[r2SCAN] Tl3BO3 (P63/m): conduction-band effective mass = 0.39 m0
[rev-vdW-DF2] thorium selenide (ThSe2) (P21/m): mass per unit volume = 7.41 g cm⁻³, signed distance to the hull of all other phases (positive above) = 35 meV per atom [experimental value: ThSe2 (orthorhombic, Pnma): density 8.5 g/cm³ (298 K)]
[PBEsol] ZrSCl (Pmmn): volume = 23 Å³ per atom
[r²SCAN+rVV10] bismuth niobium sulfide (BiNbS2) (P-6m2): hyperbolic bandwidth = 0.65 eV, metric chroma (C*) = 6, CIELAB L* = 72, CIELAB a* = 5, yellowness (b*) = -3, minimum plasma energy over polarizations = 1.57 eV